Computed values

At the r²SCAN level, Ti5Cr3C2N2 (C2, no. 5) (remark: doubtful) shows an average nearest-neighbor distance at the 3-coordinate Cr site of 2.026 Å.